HSE06 on r2SCAN geometries predicts that diamond-cubic Ge (Fd-3m) with 3.12% of its atoms replaced by C (1.4×10²¹ cm⁻³) (non-SOC calculation, ordered array of neutral impurities, host at its undoped r2SCAN lattice constants, conduction band edge defined at L) (remark: not checked against measurements; the band edge that is followed isn't the host's outermost in this method) has a calculated Eg (undoped host) of 0.733 eV.
r2SCAN+rVV10 predicts that a substrate-free Hf₀.₅Zr₀.₅O₂ film with a thickness of 8 cation layers, cut parallel to the (110) plane of the polar Pca21 crystal (polarization along c, alternating Hf and Zr planes, 1 O replaced by NH per 37 Å² cell on each surface) (remark: not checked against measurements; sensitive to the arrangement of H; the k-mesh can miss a band edge) has an ionisation energy I (mean of top and bottom faces) of 5.49 eV, an EA (average of both surfaces) of 1.65 eV and a calculated band-gap energy (counting any surface states) of 3.85 eV.
CCSD(T)//ωB97X-D3(BJ) gives gas-phase negative ion formation via e⁻ + TiBr₄ → TiBr₃⁻ + Br (remark: not checked against measurements; a large triples correction) a thermodynamic energy threshold E_thr at 0 K of 1.15 eV.
LAK on r2SCAN geometries gives an O atom (bonded to 4 In; 3.62 Å from the defect) at an O vacancy (charge 0; the missing O was bonded to 3 In and 1 Zn; nearest metals Zn at 1.8 Å, In at 2.0 Å, In at 2.5 Å, In at 2.7 Å and Zn at 2.8 Å) in a-InZnO (In:Zn = 1:1) (remark: such values missed their lab check; a learned potential made the glass; the sign means little, as η is near 1) a ¹⁷O quadrupole coupling constant (C_Q) of -1.38 MHz.
LAK on r2SCAN geometries gives an In atom (bonded to 6 O; 3.52 Å from the defect) at interstitial H (charge +1; as a hydroxyl; nearest metals In at 2.4 Å, Zn at 2.5 Å, In at 2.6 Å, Zn at 2.9 Å and In at 3.2 Å) in a-InZnO (In:Zn = 5:1) (remark: such values missed their lab check, which had only other elements; a learned potential made the glass) a ¹¹⁵In quadrupole coupling C_Q (eQV_zz/h) of 261 MHz.
rev-vdW-DF2 predicts that the band of the umbrella of CH3 bonded to Si (2 modes per cell) at the reacting site after the step O-H* + SiMe3Cl → O-SiMe2Cl* + CH4 on amorphous SiO2 with 4.1 OH per nm² (1.5 nm² cell) (remark: such values missed their lab check in r2SCAN+rVV10; one small patch, and a learned potential made the glass; the product may have lower forms) has a harmonic band position averaged over modes with intensities as weights of 1249 1/cm.
HSE06 predicts that a near-interface O vacancy with 2 N substituted for 2 O beside it, for amorphous Al₂O₃ on amorphous InGaZn₄O₇ (0.2 angstroms inside the Al₂O₃ (amorphous) from interface 1) (remark: one site in one model; this method missed its lab check) has an isotropic Zn-67 hyperfine coupling constant of the atom with the largest spin density, charge state -1 of 389.3 MHz.
r2SCAN gives a Ga atom (bonded to 4 O at 1.84 to 1.88 Å) in amorphous InGaZnO₄ with a low mass density of 5.53 g cm⁻³ (pristine structure from quench run 5) (remark: such values missed their lab check; a learned potential made the glass) a NQCC C_Q for Ga-71 of 12.7 MHz and an electric-field-gradient (EFG) asymmetry η of 0.67.
r2SCAN gives (Mg, Zr)-codoped w-Al₀.₇₅Sc₀.₂₅N with Mg on 2.08% and Zr on 2.08% of cation sites (stress-free, Al₃₄Sc₁₂ZrMgN₄₈ SQS supercell, one configuration, monodomain) (remark: not checked against measurements) a piezoelectric stress coefficient e33 of 2.19 C m⁻², a piezoelectric stress coefficient e31 of -0.68 C m⁻², a piezoelectric stress coefficient e15 of -0.27 C m⁻² and a substrate-clamped piezoelectric coefficient (e31,f) of -1.82 C m⁻².
r2SCAN+rVV10 gives polar orthorhombic (Pca21) HfO2 with Gd on 6.25% of the cation sites and F on 3.12% of the anion sites (stress-free, one quasi-random Hf30Gd2O62F2 cell, single domain, axis 1 the long one and 3 along the polarization as counted from fluorite) (remark: not checked against measurements) a piezoelectric stress coefficient e33 of -1.37 C m⁻², a piezoelectric stress coefficient e31 of -1.53 C m⁻², a piezoelectric stress coefficient e32 of -1.37 C m⁻², a piezoelectric stress coefficient e15 of -0.22 C m⁻² and a piezoelectric stress coefficient e24 of 0.66 C m⁻².
r2SCAN on HSE06 geometries predicts that a N-for-C substitution adjacent to a vacant Si site in 4H-silicon carbide (4H polytype, charge 0, spin 3/2, on the hexagonal site of C and the quasi-cubic site of Si, about Cs symmetry, nucleus: C with 4 Si at 1.87 to 1.90 Å, 2.9 Å from the atom with the most spin, mean of 2 alike) (remark: a state with opposed spins is lower; not HSE06's ground state) has a spin density integrated over the atom's Voronoi cell of 0.052 electrons.
LAK on r2SCAN geometries predicts that the O atom (of those within 4 Å) whose 1s level changes most at interstitial H (charge -1) in amorphous Ga-Zn oxide (Ga:Zn = 1:5) (remark: such values missed their lab check; a learned potential made the glass; some sites include a lasting rearrangement of the glass; most sites probably have a lower form) has an average magnitude of C_Q = e²qQ/h for ¹⁷O across 8 sites of 2.98 MHz, a 8-site minimum of the magnitude of C_Q = eQV_zz/h for O-17 of 1.40 MHz, a maximum absolute nuclear quadrupole coupling constant C_Q of oxygen-17 among 8 sites of 4.75 MHz and a 1σ spread in the magnitude of C_Q(¹⁷O) across 8 sites of 1.17 MHz.